First-principles data

## ZrGeO4 in Cmmm
DFT-r2SCAN results
calculated E_g: 1.99 eV

## Cs3TaS2Se2 in Fmm2
MN12-SX results
calculated E_g: 3.09 eV

## Mo in Ibam
PBEsol+DMFT results
calculated E_g: 0.00 eV
expt.: Mo (Im-3m): band gap 0 eV (a metal, no gap)

## ordered Cd0.5Hg0.5Se0.5Te0.5 in P-6m2
v2-sregTM results
remark: doubtful: the gap is so narrow that the bands may be inverted
harmonic average of the effective mass of holes over crystal directions: 0.236 m₀

## MnPtF6 in R-3
HISS results
calculated E_g: 4.96 eV

## CaPbSe2 in Cmmm
r2SCAN+SOC results
calculated E_g: 0.20 eV

## BaMgSb in I4/mmm
DFT-HSE06 results
DOS within ~0.2 eV of E_F: 0.110 states/eV per atom
Hill-averaged shear modulus G_H: 23.55 GPa
isotropic Young's modulus in the Voigt–Reuss–Hill (VRH) scheme: 57.27 GPa
elastic tensor component C11: 64.64 GPa
elastic tensor component C12: 34.00 GPa
elastic tensor component C13: 11.58 GPa

## PtCu6Zn in P4/mmm
DFT-r2SCAN results
formation energy per atom: -0.12 eV per atom

## BSi2Sb in I-42d
SevenNet-0 (machine-learned potential) results
remark: without LO-TO splitting
highest Γ-point phonon frequency: 694 cm⁻¹

## ordered Cd0.4Zn0.6S0.8Se0.2 in I-4m2
DFT-r2SCAN results
ρ: 4.671 g cm⁻³
nearest-neighbor distance averaged over all atoms: 2.417 angstrom
unit-cell parameter a: 3.958 angstrom
lattice parameter c: 28.52 angstrom
average distance from the Cd site to its 4 nearest neighbors: 2.572 angstrom

## ordered Ge0.25Si0.75 in P-4m2, uniaxial strain ∥ [100]: +1.6%
r2SCAN-L results
strain energy: 2.819 meV per atom
σ_uniaxial (tensile > 0): 2.579 GPa

## RbNa2Bi in Fm-3m
DFT-HSE06 results
remark: doubtful: two programs disagree under PBEsol
mean atomic volume: 32.3 Å³ per atom